Computed values

Within r2SCAN with semicore states, a Ga atom (bonded to 5 O at 1.87 to 2.23 Å) in amorphous Ga-Zn mixed oxide with a molar Ga-to-Zn ratio of 5:1 (pristine, quenched model 8) (remark: such values missed their lab check; a learned potential made the glass) is found to have a ⁷¹Ga QCC (C_Q) of -15.3 MHz.

A Ga atom (bonded to 4 O; 3.93 Å from the defect) at an O vacancy holding two H (charge 0; as two H on metals; the missing O was bonded to 4 Zn; nearest metals Zn at 1.6 Å, Zn at 1.8 Å, Zn at 2.3 Å, Zn at 2.6 Å and Zn at 3.4 Å) in amorphous Ga-Zn mixed oxide with a molar Ga-to-Zn ratio of 1:2 was studied in LAK on r2SCAN geometries (remark: such values missed their lab check; a learned potential made the glass), where its ⁷¹Ga QCC (C_Q) equals 11.8 MHz.

Within LAK on r2SCAN geometries, a Ga atom (bonded to 4 O at 1.82 to 1.91 Å) in amorphous In-Ga mixed oxide with a molar In-to-Ga ratio of 1:5 (pristine, quenched model 4) (remark: such values missed their lab check; a learned potential made the glass; the sign means little, as η is near 1) is found to have a ⁷¹Ga QCC (C_Q) of 22.9 MHz.

A Ga atom (bonded to 4 O; 3.13 Å from the defect) at an O vacancy holding two H (charge +2; as one H on metal and a hydroxyl; the missing O was bonded to 2 Ga and 1 Zn; nearest metals Zn at 1.7 Å, Ga at 1.8 Å, Ga at 3.0 Å, Ga at 3.1 Å and Ga at 3.6 Å) in amorphous Ga-Zn oxide (Ga:Zn = 1:1) was studied in LAK on r2SCAN geometries (remark: such values missed their lab check; a learned potential made the glass; includes a lasting rearrangement of the glass), where its ⁷¹Ga QCC (C_Q) equals -22.6 MHz.

A Ga atom (bonded to 4 O; 3.93 Å from the defect) at an O vacancy holding two H (charge 0; as two H on metals; the missing O was bonded to 3 Ga and 1 Zn; nearest metals Ga at 1.7 Å, Ga at 2.0 Å, Ga at 2.4 Å, Zn at 2.7 Å and Ga at 3.5 Å) in amorphous In-Ga-Zn oxide (In:Ga:Zn = 1:4:1) was studied in HSE06 on r2SCAN geometries (remark: such values missed their lab check; a learned potential made the glass), where its ⁷¹Ga QCC (C_Q) equals -14.4 MHz.

A Ga atom (bonded to 6 O; to 5 O without the defect; 3.90 Å from the defect) at interstitial H (charge -1; as H on metal; nearest metals Ga at 1.5 Å, Ga at 2.2 Å, Ga at 2.7 Å, Ga at 2.8 Å and Ga at 2.9 Å) in amorphous Ga2O3 was studied in LAK on r2SCAN geometries (remark: such values missed their lab check; a learned potential made the glass; usually not the lowest form at this charge), where its ⁷¹Ga QCC (C_Q) equals -10.7 MHz.

A Ga atom (bonded to 5 O; 3.80 Å from the defect) at interstitial H (charge +1; as a hydroxyl; nearest metals Ga at 2.5 Å, In at 2.9 Å, In at 2.9 Å, Ga at 3.0 Å and Ga at 3.2 Å) in amorphous In-Ga oxide (In:Ga = 1:2) was studied in HSE06 on r2SCAN geometries (remark: such values missed their lab check; a learned potential made the glass; the structure isn't a minimum in HSE06), where its ⁷¹Ga QCC (C_Q) equals 12.0 MHz.

A Ga atom (bonded to 5 O; 3.58 Å from the defect) at interstitial H (charge -1; as H on metal; nearest metals Ga at 1.5 Å, Ga at 3.3 Å, Zn at 3.3 Å, Ga at 3.3 Å and Ga at 3.4 Å) in amorphous Ga-Zn mixed oxide with a molar Ga-to-Zn ratio of 2:1 was studied in r2SCAN meta-GGA (remark: such values missed their lab check; a learned potential made the glass; usually not the lowest form at this charge; includes a lasting rearrangement of the glass), where its ⁷¹Ga QCC (C_Q) equals 14.1 MHz and its η (EFG) equals 0.87.

Within r2SCAN meta-GGA, a Ga atom (with a share of the trapped electrons; neighbours O at 1.91, 1.93 and 1.94 Å; nearest metal Ga at 2.45 Å; 1.86 Å from the defect) at an O vacancy (charge 0; the missing O was bonded to 3 Ga; nearest metals Ga at 1.4 Å, Ga at 1.9 Å, Ga at 2.3 Å, In at 3.4 Å and Ga at 3.7 Å) in amorphous In-Ga mixed oxide with a molar In-to-Ga ratio of 1:1 (remark: such values missed their lab check; a learned potential made the glass) is found to have a ⁷¹Ga QCC (C_Q) of -22.9 MHz and a η (EFG) of 0.53.

Within LAK on r2SCAN geometries, a Ga atom (bonded to 4 O; 3.82 Å from the defect) at an O vacancy (charge +2; the missing O was bonded to 3 In; nearest metals In at 2.2 Å, In at 2.3 Å, In at 2.4 Å, Ga at 3.6 Å and Ga at 3.8 Å) in amorphous In-Ga mixed oxide with a molar In-to-Ga ratio of 3:1 (remark: such values missed their lab check; a learned potential made the glass; includes a lasting rearrangement of the glass) is found to have a ⁷¹Ga QCC (C_Q) of -15.1 MHz.

A Ga atom (bonded to 4 O; 3.23 Å from the defect) at an O vacancy (charge +2; the missing O was bonded to 1 In and 2 Ga; nearest metals Ga at 2.0 Å, In at 2.4 Å, Ga at 3.0 Å, Ga at 3.1 Å and Ga at 3.2 Å) in amorphous indium gallium zinc oxide with an atomic ratio of In:Ga:Zn = 1:2:1 was studied in HSE06 on r2SCAN geometries (remark: such values missed their lab check; a learned potential made the glass), where its ⁷¹Ga QCC (C_Q) equals 13.7 MHz.

A Ga atom (bonded to 4 O; 3.20 Å from the defect) at interstitial H (charge +1; as a hydroxyl; nearest metals Ga at 2.4 Å, Zn at 2.4 Å, Zn at 2.5 Å, Ga at 2.6 Å and Zn at 2.7 Å) in amorphous Ga-Zn mixed oxide with a molar Ga-to-Zn ratio of 1:5 was studied in HSE06 on r2SCAN geometries (remark: such values missed their lab check; a learned potential made the glass), where its ⁷¹Ga QCC (C_Q) equals -14.9 MHz.

Within HSE06 on r2SCAN geometries, a Ga atom (bonded to 4 O; 3.36 Å from the defect) at an O vacancy holding one H (charge -1; as H on metal; the missing O was bonded to 2 In and 1 Ga; nearest metals Ga at 1.7 Å, In at 1.8 Å, In at 2.2 Å, Ga at 3.1 Å and Ga at 3.4 Å) in amorphous indium gallium zinc oxide with an atomic ratio of In:Ga:Zn = 3:2:1 (remark: such values missed their lab check; a learned potential made the glass; it may ionize in a larger cell; metals trap two of the electrons, and in HSE06 such forms are almost never as stable as charge +1) is found to have a ⁷¹Ga QCC (C_Q) of 21.3 MHz.

A Ga atom (with a share of the trapped electrons; neighbours O at 1.88, 1.91, 2.03 and 2.16 Å; nearest metal Ga at 2.44 Å; 1.58 Å from the defect) at an O vacancy (charge 0; the missing O was bonded to 1 In and 2 Ga; nearest metals Ga at 1.6 Å, Ga at 1.8 Å, In at 2.5 Å, Ga at 3.0 Å and Zn at 3.2 Å) in amorphous indium gallium zinc oxide with an atomic ratio of In:Ga:Zn = 1:3:2 was studied in HSE06 on r2SCAN geometries (remark: such values missed their lab check; a learned potential made the glass), where its ⁷¹Ga QCC (C_Q) equals -15.7 MHz and its η (EFG) equals 0.56.

A Ga atom (bonded to 4 O; 3.47 Å from the defect) at an O vacancy holding two H (charge +2; as one H on metal and a hydroxyl; the missing O was bonded to 1 Ga and 2 Zn; nearest metals Ga at 1.9 Å, Zn at 2.0 Å, Zn at 2.5 Å, Ga at 3.3 Å and Zn at 3.4 Å) in amorphous indium gallium zinc oxide with an atomic ratio of In:Ga:Zn = 1:1:2 was studied in r2SCAN meta-GGA (remark: such values missed their lab check; a learned potential made the glass), where its ⁷¹Ga QCC (C_Q) equals -14.6 MHz and its η (EFG) equals 0.36.

Within r2SCAN meta-GGA, a Ga atom (bonded to 5 O; 3.31 Å from the defect) at an O vacancy with one H 5.5 Å away (charge +1; as H on metal; the missing O was bonded to 1 In and 2 Ga; the metals nearest to the vacant site are Ga at 1.8 Å, Ga at 2.1 Å, In at 2.3 Å, Ga at 2.8 Å and Ga at 3.3 Å) in amorphous indium gallium zinc oxide with an atomic ratio of In:Ga:Zn = 2:3:1 (remark: such values missed their lab check; a learned potential made the glass) is found to have a ⁷¹Ga QCC (C_Q) of -15.4 MHz and a η (EFG) of 0.82.

Within HSE06 on r2SCAN geometries, a Ga atom (bonded to 4 O; 3.25 Å from the defect) at an O vacancy (charge +2; the missing O was bonded to 2 Ga and 2 Zn; nearest metals Zn at 2.1 Å, Ga at 2.5 Å, Zn at 2.5 Å, Ga at 3.3 Å and Ga at 3.3 Å) in amorphous indium gallium zinc oxide with an atomic ratio of In:Ga:Zn = 1:3:6 (remark: such values missed their lab check; a learned potential made the glass; includes a lasting rearrangement of the glass) is found to have a ⁷¹Ga QCC (C_Q) of -16.4 MHz.

Within HSE06 on r2SCAN geometries, a Ga atom (bonded to 4 O; 3.77 Å from the defect) at an O vacancy with one H 3.4 Å away (charge -1; as H on metal; the missing O was bonded to 3 In and 1 Zn; the metals nearest to the vacant site are Ga at 1.6 Å, In at 1.7 Å, In at 2.4 Å, Zn at 3.0 Å and In at 3.6 Å) in amorphous In-Ga-Zn oxide (In:Ga:Zn = 2:1:1) (remark: such values missed their lab check; a learned potential made the glass; metals trap two of the electrons, and in HSE06 such forms are almost never as stable as charge +1) is found to have a ⁷¹Ga QCC (C_Q) of 19.7 MHz.

Within LAK on r2SCAN geometries, a Ga atom (bonded to 4 O at 1.82 to 1.91 Å) in amorphous indium gallium zinc oxide with an atomic ratio of In:Ga:Zn = 1:1:4 (pristine, quenched model 6) (remark: such values missed their lab check; a learned potential made the glass) is found to have a ⁷¹Ga QCC (C_Q) of 14.6 MHz.